Simulation summary

DFT-r2SCAN predicts that Al20Mg2Ca (P3m1) has a density of 2.61 g/cm³, an energy above competing phases of 25 meV/atom, a cohesive energy of 3.39 eV/atom and a states at Fermi level of 0.35 per eV per atom.

G₀W₀@r2SCAN predicts that Bi2O2S (Pnnm) (start: r²SCAN) has a least direct gap by G0W0 from r2SCAN of 2.10 eV and an excess of the least direct gap over the band gap by G0W0 from r2SCAN of 0.44 eV.

rev-vdW-DF2 predicts that SnLiOBr (P21/m) has a density of 4.39 g/cm³ and an energy above competing phases of 45 meV/atom.

DFT-r2SCAN gives YZrSi2 (Pmn21) a formation energy of -0.90 eV per atom.

VASP (PBEsol with hybrid band edges) gives a crystal of GaSb with zinc doping of 10^19.56 per cm³, thermally annealed at 400 °C following 700 °C growth at anion share 0.75 under hydrogen at 10^−1 bar a log10 of the holes per cm³ of 19.56, an acceptor level of 0.0107 eV, a log10 of the compensating charge per cm³ of 16.38 and a supersaturation of -0.458 eV.

DFT-PBEsol predicts that AuBaSi (P213) has a net magnetic moment of 0.00 μB per atom.

DFT-r2SCAN gives the (10-12) PbAgHo surface (P63mc) (remark: on the Ag side of (10−12), nearest to Ag and Ho) an energy of CH4's fragments side by side in r2SCAN of -0.16 eV.

DFT-r2SCAN gives Ru2PrB2 (Fddd) (remark: 4f moments left out) a net magnetic moment of 0.00 μB per atom.

r2SCAN+rVV10 predicts that Cd2OBr2 (P-3m1) has a calculated least direct gap of 0.95 eV.

r2SCAN+rVV10 gives Bi2TlCl7 (P-1) a formation energy of -1.25 eV per atom.

Our DFT code (PBEsol) gives Ru: the Ru(0001) surface with 4 N added, structure 81b665 an energy from the start of -0.41 eV.

PET-MAD, on a structure that it relaxed and DFT didn't gives the (111) Os2LaB2 surface (Fddd) an adsorption energy of C by a learned potential, which relaxed the structure of 1.64 eV.

When ZnKF3 (Pm-3m) is measured, the density is 4.02 g/cm³ (perovskite). r2SCAN+rVV10 gives perovskite ZnKF3 a density of 4.10 g/cm³, an energy above competing phases of -25 meV/atom and a cohesive energy of 3.93 eV/atom.

DFT-r2SCAN gives the (110) surface of BaNiAs (Cmce) (no spin) a surface energy of 0.79 J/m².

r2SCAN+rVV10 gives Tl3AsS3 (R3m) a net magnetic moment of 0.00 μB per atom.

G₀W₀@r2SCAN predicts that zircon-type ScPO4 (I41/amd) has a least direct gap by G0W0 from r2SCAN of 8.29 eV and an excess of the least direct gap over the band gap by G0W0 from r2SCAN of 0.27 eV.

r2SCAN+rVV10 predicts that the (211) MgLiAs surface (F-43m) has a surface energy of 1.04 J/m².

Experimentally, YAgTe2 (trigonal, CuScS2 type, P3m1) has a density of 6.6 g/cm³ (X-ray). DFT-r2SCAN predicts that YAgTe2 (Pnma) has a density of 6.03 g/cm³, an energy above competing phases of 9 meV/atom and a cohesive energy of 3.97 eV/atom.

When In2O3 (Ia-3) is measured, the optical gap is 3.75 eV (undoped). DFT-HSE06 gives Rh2O3(II)-type In2O3 a calculated least direct gap of 2.48 eV.

r2SCAN+rVV10 predicts that CsH (Cmcm) has a binding energy of a hydrogen-like donor of 94.40 meV, an orbital radius of a hydrogen-like donor of 8.2 Å and a static permittivity that screens a point charge of 9.3.

DFT-r2SCAN gives KHg2-type Al2Sr a formation energy of -0.30 eV per atom.

DFT-PBE gives ZrLaAs (P4/nmm) a density of 6.75 g/cm³, an energy above competing phases of 57 meV/atom, a cohesive energy of 5.45 eV/atom and a states at Fermi level of 0.81 per eV per atom.

VASP (PBE, half hole) gives HO–Si–Si–CCH dimers at −0.5% strain a Si 2p shift of the left atom of 0.90 eV and a Si 2p shift of the right atom of 0.58 eV.

Quantum ESPRESSO (PBE, charged gate) gives CN|Ge1Si1Ge2Si1|Cl at −3% strain with 8.3×10¹² electrons per cm² a Stark shift of the gap of -49 meV, a gate voltage of -2.80 V and a capacitance-equivalent thickness of 1.80 nm.